Simulation summary

DFT (PBEsol) gives the (001) surface of PdAuSn6Bi2 (P2) (11.7 Å film) a mean nearest-neighbour (NN) spacing of 2.795 Å, a separation of the film's two opposite outermost atomic planes of 8.825 Å and a minimum interatomic distance of 2.709 Å.
PBE+D4 predicts that CuZnSSe (P3m1) has a theoretical band gap Eg of 0.0 eV.
rev-vdW-DF2 predicts that ordered W0.5Mo0.5O3 (Pmc21) has a V/N of 13 Å3/atom.
DFT (PBE) gives scandium indium nitride (Sc2InN3) (I4/mmm) an elastic constant C44 of 134.2 GPa.
PBE+D3(BJ) gives AlGaB10N10As2 (P1) (remark: doubtful: it relaxed to a cell whose proportions differ from the given one's by over 8%) a V/N of 12 Å3/atom.
DFT (PBE) predicts that Na4H3F (P4/mmm) has an a of 3.385 Å, a unit-cell edge length c of 9.571 Å, a volumetric mass density of 1.726 g/cc, a mean nearest-neighbour (NN) spacing of 2.374 Å and a minimum interatomic distance of 2.360 Å.
DFT (PBE) gives a (010)-oriented surface of Al2InGa2P3As2 (Cm) (6.0 Å film) a specific surface energy of 0.7 J/m2.
PET-OMat-S+D3(BJ) (machine-learned potential) predicts that ordered Al0.5Ga0.5Cl3 (C2) has a ΔHf of -1.6 eV/atom.
SevenNet-l3i5 (machine-learned potential) gives the (11-20) surface of Nb3CN2 (P-6m2) (7.5 Å film) a specific surface energy of 2.6 J/m2.
SevenNet-l3i5 (machine-learned potential) predicts that Ga2AlP3 (I-4m2) has a V/N of 21 Å3/atom.
PBE+D3(BJ) predicts that a 2D sheet of platinum(IV) sulfide (P-3m1) (4 layers) has a me* of 0.36 m_0.
DFT (PBEsol) predicts that indium gallium aluminum arsenide (InGa2Al2As5) (Cm) has an a of 7.045 Å, a lattice parameter b of 4.069 Å and a unit-cell edge length c of 16.80 Å.